Computed values

Task: estimate the harmonic transition-state theory on RPBE//rev-vdW-DF2 result for the reaction Al(C2H5)* → Al* + C2H5* on Al/Cu-terminated η2-CuAl(001) (axes b < c < a).
Answer: base-10 logarithm of the forward reaction rate constant in s⁻¹ at 200 °C 5.4, base-10 logarithm of the forward reaction rate constant in s⁻¹ at 300 °C 6.5, base-10 logarithm of the forward reaction rate constant in s⁻¹ at 400 °C 7.3 and log10 k_b (s⁻¹ per site, unit coverages) at 300 °C 6.9

Q: What does harmonic transition-state theory on RPBE//rev-vdW-DF2 give for the surface reaction H2O* + I* → HI* + OH* on the Al-terminated Ni2Al3(10-11) surface (remark: a lower minimum lies just before the saddle)?
A: The log10 of the forward rate constant in s⁻¹ at 200 °C, per site at unit coverages is 4.4, the log10 of the forward rate constant in s⁻¹ at 300 °C, per site at unit coverages is 5.8 and the log10 of the forward rate constant in s⁻¹ at 400 °C, per site at unit coverages is 6.8.

Task: estimate the harmonic transition-state theory on r²SCAN+rVV10//rev-vdW-DF2 result for the splitting of surface-bound Ni(CH2CHCH2)2 into adsorbed Ni(CH2CHCH2)(CH2CHCH) and one hydrogen adatom on the silicon-terminated (111) face of NiSi2 precovered with 7.8 chlorine atoms per square nanometer (periodic surface cell of 1.15 square nanometres) (remark: the same calculation in rev-vdW-DF2 missed its lab check on clean surfaces' barriers; it may split as it lands; the surface itself rearranges; the layer rearranges into a higher form than its reference, and a lower one may exist; may be too fast, as any rise to the separated fragments isn't counted).
Answer: base-10 logarithm of the forward reaction rate constant in s⁻¹ at 200 °C -10.2, base-10 logarithm of the forward reaction rate constant in s⁻¹ at 300 °C -6.3 and base-10 logarithm of the forward reaction rate constant in s⁻¹ at 400 °C -3.6

Task: estimate the harmonic transition-state theory on rev-vdW-DF2 result for the surface reaction HCOOH* → HCOO* + H* over Ru(0001) in the presence of 2.5 adsorbed acac groups per nm² (1.59 nm² cell, acac: acetylacetonate) (remark: this method missed its lab check on clean surfaces' barriers).
Answer: base-10 logarithm of the forward reaction rate constant in s⁻¹ at 200 °C 11.7, base-10 logarithm of the forward reaction rate constant in s⁻¹ at 300 °C 12.2, base-10 logarithm of the forward reaction rate constant in s⁻¹ at 400 °C 12.5 and log10 k_b (s⁻¹ per site, unit coverages) at 300 °C -0.4